Calculated properties

Q: What does GGA-PBE give for a neutral Li vacancy (V_Li) in Li1 Pt1 (space group P-6m2, No. 187) (supercell of 36 atoms) (remark: doubtful)?
A: The density of electronic states g(E) within roughly 0.4 eV on either side of the Fermi level is 0.293 states/eV per atom.

Q: What does GGA-PBE give for a neutral Hf vacancy (V_Hf) in Hf1 Te2 (space group P-3m1, No. 164) (supercell of 27 atoms)?
A: The density of electronic states g(E) within roughly 0.4 eV on either side of the Fermi level is 0.379 states/eV per atom.

Task: estimate the GGA-PBE result for In2NP (space group P3m1).
Answer: density of electronic states g(E) within roughly 0.4 eV on either side of the Fermi level 0.114 states/eV per atom

Q: What does GGA-PBE give for C-site Si (Si_C) (next to 3 Hf and 3 W) in Al2 C2 Hf3 W1 (space group P3m1, No. 156) (substitution level 1/8)?
A: The density of electronic states g(E) within roughly 0.4 eV on either side of the Fermi level is 0.332 states/eV per atom.

Q: What does GGA-PBEsol give for C5 Ge3 Pb1 Si4 Sn3 (space group Pm, No. 6)?
A: The density of electronic states g(E) within roughly 0.4 eV on either side of the Fermi level is 0.194 states/eV per atom and the ΔH_mix relative to Sn4Si4C5Ge3 (Pm) and Pb4Si4C5Ge3 (Pm) is -20.60 meV atom⁻¹.

Task: estimate the AM05 result for Te-site I (I_Te) in S3 Sn2 Te1 (space group P3m1, No. 156) (substitution level 1/4).
Answer: density of electronic states g(E) within roughly 0.4 eV on either side of the Fermi level 0.256 states/eV per atom

Q: What does SCAN give for O substituting for N (next to 3 Hf and 3 Zr) in Hf2Zr2CN3 (space group R3m) (1 in 12)?
A: The density of electronic states g(E) within roughly 0.4 eV on either side of the Fermi level is 0.270 states/eV per atom.

Q: What does GGA-PBEsol give for a neutral C vacancy in Nb2CAs MAX phase (space group P63/mmc) (32-atom cell)?
A: The density of electronic states g(E) within roughly 0.4 eV on either side of the Fermi level is 0.359 states/eV per atom.

Q: What does r2SCAN+SOC give for the neutral H interstitial (H_i) in bcc W (supercell of 32 atoms)?
A: The density of electronic states g(E) within roughly 0.4 eV on either side of the Fermi level is 0.402 states/eV per atom.

Q: What does rev-vdW-DF2 give for Br substituting for S (next to 2 Pd and 1 Pt) in PtPdTe2S2 (space group Pm) (1 in 8)?
A: The density of electronic states g(E) within roughly 0.4 eV on either side of the Fermi level is 0.409 states/eV per atom.

Task: estimate the GGA-PBE result for Si-site Al (Al_Si) in Ni1 Si1 (space group Pmmn, No. 59) (6.25% Al doping).
Answer: density of electronic states g(E) within roughly 0.4 eV on either side of the Fermi level 0.250 states/eV per atom

Task: estimate the GGA-PBE result for C5 Hf1 Mo1 Nb2 Ta1 (space group Imm2, No. 44).
Answer: density of electronic states g(E) within roughly 0.4 eV on either side of the Fermi level 0.380 states/eV per atom

Task: estimate the DFT-LDA result for a neutral Co-on-Pd antisite defect (Co_Pd) in Co3 Fe4 Pd1 (space group Im-3m, No. 229) (supercell of 32 atoms) (remark: doubtful).
Answer: density of electronic states g(E) within roughly 0.4 eV on either side of the Fermi level 0.942 states/eV per atom

Task: estimate the DFT-LDA result for the neutral H interstitial (H_i) in Pt1 Tl2 (space group I4/mcm, No. 140) (supercell of 24 atoms).
Answer: density of electronic states g(E) within roughly 0.4 eV on either side of the Fermi level 0.424 states/eV per atom

Task: estimate the GGA-PBEsol result for vanadium-site Mn (Mn_V) in N3 V2 (space group P-3m1, No. 164) (substitution level 1/14) (remark: doubtful).
Answer: density of electronic states g(E) within roughly 0.4 eV on either side of the Fermi level 0.455 states/eV per atom

Task: estimate the PW91 result for Co3 Ge1 Si2 Ti3 (space group P-62m, No. 189).
Answer: density of electronic states g(E) within roughly 0.4 eV on either side of the Fermi level 0.692 states/eV per atom